DFT results

At the DFT (r2SCAN) level, La2C2N (C2/m) shows a density of 5.90 g/cm3, a formation energy with respect to competing phases of 43 meV atom⁻¹, a cohesive energy Ec of 6.33 eV atom⁻¹ and a Fermi-level density of states of 0.32 per eV per atom.
According to DFT (r2SCAN), ScTi₁₀Pt₂B₁₈ (Cmmm) has a ΔHf of -1.1 eV atom⁻¹.
According to r2SCAN+rVV10, a (110)-oriented surface of Li₄TiO₄ (Cmcm) has an E_vac − E_VBM of 5.4 eV.
At the DFT (r2SCAN) level, Fe3Co4Ge (P4/mmm) shows a bulk elastic modulus of 200 GPa.
According to hybrid DFT (HSE06), BaCu₂O₄ (P4/mnc) has a calculated smallest valence-to-conduction band separation at the same k-point of 3.32 eV.
According to hybrid DFT (HSE06), Na₂CuSbS₄ (I4̄) has a calculated smallest valence-to-conduction band separation at the same k-point of 1.88 eV and a calculated band gap including spin-orbit coupling of 1.88 eV.
According to DFT (r2SCAN), MgZnO₂ (P2/m) has a magnetization M of 0.0 Bohr magnetons per atom.
At the r2SCAN+rVV10 level, a (100)-oriented surface of BaMgI₄ (I4₁/a) shows an E_surf of 0.3 J m-2.